Task: estimate the DFT-PBEsol result for the (11-20) surface of SrZnOTe (space group P63mc) (10.4 Å film).
Answer: electron affinity χ 2.31 eV

Task: estimate the DFT-HSE06 result for the (010) face of CaYO4 (space group Cm, #8) (t_film = 7.5 Å).
Answer: electron affinity χ 5.41 eV

Task: estimate the EV93 result for a sheet of TlCdF2Br (space group P4mm) (1 layer) (remark: doubtful).
Answer: electron affinity χ 1.48 eV

Task: estimate the DFT-HSE06 result for the (010) face of InGaAl3As5 (space group Cm, #8) (t_film = 8.1 Å).
Answer: electron affinity χ 3.88 eV

Q: What does OFR2 give for a two-dimensional crystal of InGaSTe (space group P-3m1, #164) (1L) (remark: doubtful)?
A: The electron affinity χ is 4.77 eV.

Task: estimate the PBEsol+D3 result for the (100) surface of BeZn2Te3 (space group Imm2) (8.4 Å film).
Answer: electron affinity χ 3.06 eV

Task: estimate the r²SCAN+D3(BJ) result for a two-dimensional crystal of AlB3N2P2 (space group Cm, #8) (2-layer slab) (remark: doubtful).
Answer: electron affinity χ 3.68 eV

Task: estimate the DFT-HSE06 result for a thin (100)-oriented layer of Y2Ge3N4O3 (approximately 8 Å thick, indexed in the ordered unit cell, with As on the outermost N sites).
Answer: electron affinity χ 4.79 eV